First-principles data

LaPd₂Sb₂ (P4/nmm), neutral vacancy on the Sb sublattice (5-fold site), 30-atom simulation cell, with respect to the elemental phases
functional: PBEsol
defect formation energy: 3.04 eV

monoclinic sodium hydroxide (P2₁/m), neutral vacancy on the O sublattice, 24-atom simulation cell, with respect to the elemental phases
functional: vdW-DF-cx
remark: doubtful: it includes the strain energy of another functional's geometry
defect formation energy: 3.67 eV

ordered NiGe₀.₅Si₀.₅ (Pmm2), neutral H interstitial, 32-atom simulation cell, with respect to the elemental phases
functional: PBE
defect formation energy: 0.50 eV

beta-bismuth monoiodide, neutral vacancy on the I sublattice (site 1 of 2), supercell size: 24 atoms, chemical potential limit: Bi-rich
functional: PBE+D3(BJ)
remark: doubtful
defect formation energy: 1.34 eV

ZrV2O6H2, neutral V vacancy in a sheet, 33-atom cell, from the pure elements
functional: PBE
remark: doubtful
defect formation energy: 6.75 eV

IrPdGe (P4/nmm), neutral Ge-on-Pd antisite defect, 24-atom simulation cell, with respect to the elemental phases
functional: PBEsol
remark: doubtful: the cell's symmetry or starting geometry may have kept it from a lower structure
defect formation energy: -0.40 eV

NbMoS₂Se₂ (P6̄m2), neutral vacancy on the Mo sublattice, 24-atom simulation cell, with respect to the elemental phases
functional: PBE+D3(BJ)
defect formation energy: 5.19 eV

ordered AlP₀.₅As₀.₅ (R3m), neutral vacancy on the Al sublattice (next to 1 As and 3 P), 52-atom simulation cell, with respect to the elemental phases
functional: PBE
remark: doubtful
defect formation energy: 4.72 eV

Hf₂Zr₃MoN₆ (Pm), neutral O interstitial, 24-atom simulation cell, with respect to the elemental phases
functional: r2SCAN
remark: doubtful: it includes the strain energy of another functional's geometry
defect formation energy: -0.76 eV

W2MoSi6 (Fmmm), neutral Si vacancy (next to 3 Mo, 5 Si and 2 W), 27-atom cell, from the pure elements
functional: PET-OMAD-S (machine-learned potential)
defect formation energy: 2.29 eV

Mg2SSe (C2/m), neutral Se vacancy, under -2.4% of biaxial strain in the (11-20) plane ({110} on the underlying cubic axes), 72-atom cell, from the pure elements
functional: PBE
remark: doubtful: it includes the strain energy of another functional's geometry
defect formation energy: 3.49 eV

Cu2As (P4/nmm), neutral Cu interstitial, 24-atom cell, Cu-rich
functional: PBE
remark: doubtful: it includes the strain energy of another functional's geometry
defect formation energy: 1.36 eV

Mg₃CdZn₂O₆ (P3m1), neutral vacancy on the Zn sublattice (site 1 of 2), 36-atom simulation cell, with respect to the elemental phases
functional: LDA
defect formation energy: 5.93 eV

YHg (Pm3̄m), neutral native Hg interstitial, supercell size: 32 atoms, chemical potential limit: Y-rich
functional: r2SCAN
defect formation energy: 3.77 eV

SnGeSi (P3m1), neutral vacancy on the Ge sublattice (next to 1 Ge and 3 Sn), 36-atom simulation cell, with respect to the elemental phases
functional: MACE-MPA-0 (machine-learned potential)
defect formation energy: 0.80 eV

HfTiZr2O8 (I-42m), neutral Ti-on-Zr antisite, 24-atom cell, from the pure elements
functional: SCAN
remark: doubtful: it includes the strain energy of another functional's geometry
defect formation energy: 1.51 eV

CaBe₂Ge₂ (P4/nmm), neutral vacancy on the Ge sublattice (5-fold site), 30-atom simulation cell, with respect to the elemental phases
functional: PBE+D3
remark: doubtful: it includes the strain energy of another functional's geometry
defect formation energy: 2.83 eV

Al₃AsSb₂ (P4̄m2), neutral vacancy on the Sb sublattice (site 3 of 3), 24-atom simulation cell, with respect to the elemental phases
functional: RPBE
remark: doubtful: it includes the strain energy of another functional's geometry
defect formation energy: 3.22 eV

theta-alumina (C2/m), neutral vacancy on the Al sublattice (6-fold site), supercell size: 30 atoms, chemical potential limit: O-rich
functional: SCAN
remark: doubtful: it includes the strain energy of another functional's geometry
defect formation energy: 4.80 eV

ThFe₄Al₈ (C2/m), neutral Fe-on-Al antisite defect (14-fold site), 26-atom simulation cell, with respect to the elemental phases
functional: PBEsol
remark: doubtful: it relaxed to a cell whose proportions differ from the given one's by over 8%
defect formation energy: 0.87 eV

ordered Mg₀.₅Hg₀.₂₅Zn₀.₂₅O (P4/mmm), neutral vacancy on the O sublattice (next to 2 Hg and 4 Mg), 32-atom simulation cell, with respect to the elemental phases
functional: MACE-MPA-0 (machine-learned potential)
defect formation energy: 2.14 eV

Al6As2PSb3 (P31m), neutral P-on-Al antisite (next to 1 As and 3 Sb), 36-atom cell, from the pure elements
functional: PBEsol
remark: doubtful
defect formation energy: 1.68 eV

NaBr (R-3m), neutral Na vacancy, under +1.5% of biaxial strain in the (111) plane, 32-atom cell, Br-rich
functional: PET-OMat-S+D3(BJ) (machine-learned potential)
defect formation energy: -0.21 eV

rock-salt zirconium nitride (Fm3̄m), neutral vacancy on the N sublattice, supercell size: 32 atoms, chemical potential limit: Zr-rich
functional: PBEsol
defect formation energy: -0.40 eV